Computed values

aqueous cleavage of the Si-Si bond of SiF2-Si on an edge of a ten-atom cage cut from silicon and capped with H, as on a (100) face (a cluster model of silicon) by acid hydrolysis with H3O⁺, 3 further explicit waters, etchant at 1 mol/L, associative path by LC-ωPBE-D3(BJ)/SMD//B3LYP-D4 (remark: this method missed its lab check; no saddle was found, so a constrained structure stands in for it; probably too high, as the hydronium must stay beside the bond) -> Gibbs free energy of the first transition state (Si-O bond formation) relative to the separated reactants at 25 °C 71.6 kJ/mol, ΔG_rel(TS3) vs. separated reactants, Si-Si dissociation, 25 °C 154.8 kJ/mol
the aqueous cleavage of the Ti-O bond of Ti(OH)3-OTi(OH)3 (a cluster model of TiO2) by Cl⁻, 3 further explicit waters, etchant at 1 mol/L, a path on which the metal first binds the new group by ωB97M-V/SMD//B3LYP-D4 (remark: this method missed its lab check; includes the metal's uptake of water; the metal may hold too few waters; forms with a further bridge, which can be much lower, were left out) -> Gibbs free energy of the first transition state (Ti-Cl bond formation) relative to the separated reactants at 25 °C 48.1 kJ/mol, Gibbs free energy of the intermediate (bond intact, new non-water ligand on the metal) relative to the separated reactants at 25 °C 24.0 kJ/mol, relative free energy of TS2 at 25 °C (Ti-O cleavage, separated reactants taken as zero) 43.0 kJ/mol, relative Gibbs energy of the post-reaction complex (25 °C, separated reactants as zero) 39.2 kJ/mol
Ge-O bond breaking by F⁻(aq) in GeO modeled as a Ge(OH)-OGeOH cluster, 3 further explicit waters, etchant at 1 mol/L, associative path by ωB97M-V/SMD//B3LYP-D4 (remark: this method missed its lab check; no saddle was found, so a constrained structure stands in for it; in ωB97M-V/SMD it lies below a neighboring minimum, so is no barrier from that side) -> Gibbs free energy of the first transition state (Ge-O bond formation) relative to the separated reactants at 25 °C 24.0 kJ/mol
Ga–As bond oxidation in Ga(OH)2(H2O)-AsH2 (GaAs cluster model) by aqueous H2O2, 3 further explicit waters, etchant at 1 mol/L, multistep oxidation by r²SCAN-D4/SMD//B3LYP-D4 (remark: this method missed its lab check; includes the metal's uptake of water; the metal may hold too few waters) -> Gibbs energy of the first transition state relative to the separated reactants (Ga-O forms, Ga-O breaks and 3 H transfers, 25 °C) 21.0 kJ/mol, Gibbs free energy of the intermediate (bond intact, new non-water ligand on the metal) relative to the separated reactants at 25 °C -9.7 kJ/mol, Gibbs energy of the second transition state relative to the separated reactants (Ga-O forms, As-O forms, Ga-As breaks and O-O breaks, 25 °C) 47.1 kJ/mol
the aqueous cleavage of the Si-N bond of SiH-NH at a corner of the cage Si4(NH)6, whose other corners bear H (a cluster model of silicon nitride) by water (helped by H3PO4), 3 further explicit waters, etchant at 1 mol/L, associative path by PBE0-D3(BJ)/SMD//B3LYP-D4 (remark: this method missed its lab check; no saddle was found, so a constrained structure stands in for it) -> Gibbs free energy of the first transition state (Si-O bond formation) relative to the separated reactants at 25 °C 0.6 kJ/mol
Ge-Ge bond cleavage in Ge(OH)F2-GeH3 (a cluster model of germanium) by HF2⁻ in aqueous solution, 3 further explicit waters, etchant at 1 mol/L, associative path by LC-ωPBE-D3(BJ)/SMD//B3LYP-D4 (remark: this method missed its lab check; no saddle was found, so a constrained structure stands in for it) -> Gibbs free energy of the first transition state (Ge-F bond formation) relative to the separated reactants at 25 °C 29.3 kJ/mol
SiON wet-etch step in which H2PO4⁻ cleaves the Si-N bond of the model cluster Si(OSiH3)2(NH2)-NHSiH3 in water, 3 further explicit waters, etchant at 1 mol/L, associative path by ωB97M-V/SMD//B3LYP-D4 (remark: this method missed its lab check; no saddle was found, so a constrained structure stands in for it) -> Gibbs free energy of the first transition state (Si-O bond formation) relative to the separated reactants at 25 °C 40.5 kJ/mol